Computed values

transition state for the gas-phase ligand-exchange reaction NbBr<sub>5</sub> + BCl<sub>3</sub> → NbBr<sub>4</sub>Cl + BBrCl<sub>2</sub>, 2-step reaction in the singlet state, step 1
functional: ωB97X-D3(BJ)
B–Br distance (bond formed in the reaction): 2.49 angstrom
MBO of the B–Br bond that forms in the reaction: 0.36